cubic WN (space group Pm-3m, cubic), Cd incorporated on the N sublattice, Δμ_i ≤ 0 and vacancy E_f ≥ 0 as the only bounds on the rich limits, no limits from other compounds by r2SCAN meta-GGA (remark: not checked against measurements) → solution energy (W-rich, Cd from bulk Cd) 4.64 eV, solution energy (N-rich, Cd from bulk Cd) 5.60 eV
orthorhombic RhSi (space group Pnma, orthorhombic), Ga incorporated on the Si sublattice by r2SCAN meta-GGA (remark: not checked against measurements) → solution energy (against bulk Ga and bulk Si) 0.62 eV
hexagonal Ti3SiC2 (space group P63/mmc, hexagonal), interstitial Au atom by r2SCAN meta-GGA (remark: not checked against measurements) → solution energy (against bulk Au) 1.33 eV
interstitial Sb in PSG, P/Si = 0.125, net charge 0, mean of per-cell minimum-energy sites by PBEsol on r2SCAN geometries (remark: not checked against measurements; the glass is a bond-switching model; this method may prefer other sites) → solution energy (against bulk Sb) 2.82 eV, solution energy (against a free Sb atom) -0.28 eV
orthorhombic ZrSi2 (space group Cmcm, orthorhombic), one S atom captured by the Si monovacancy, minimum-energy V_Si site, S neighbors: 8 Si + 4 Zr, incl. E_f(V_Si), μ_S from H2S consumed and H2 formed, μ_Si from elemental Si by r2SCAN+rVV10 on rescaled r2SCAN geometries (remark: not checked against measurements) → solution energy (without zero-point energy) 0.42 eV, solution energy (with zero-point energy from r2SCAN) 0.32 eV
cubic Ni3Si (space group Pm-3m, cubic), Mo incorporated on the Si sublattice, Δμ_i ≤ 0 and vacancy E_f ≥ 0 as the only bounds on the rich limits, no limits from other compounds by optB86b-vdW on r2SCAN geometries (remark: not checked against measurements) → solution energy (Ni-rich, Mo from bulk Mo) -0.01 eV, solution energy (Si-rich, Mo from bulk Mo) 1.80 eV
Ag atom dissolved interstitially in amorphous Si4O5N2, charge q = +1, E_F − E_VBM = E_g/2, mean of the per-cell minimum-energy sites by r2SCAN meta-GGA (remark: not checked against measurements; a learned potential made the glass) → solution energy (against bulk Ag) 1.78 eV, solution energy (against a free Ag atom) -1.09 eV
tetragonal IrO2 (space group P42/mnm, tetragonal), Pd incorporated on the Ir sublattice by optB86b-vdW on r2SCAN geometries (remark: not checked against measurements) → solution energy (against bulk Pd and bulk Ir) 1.35 eV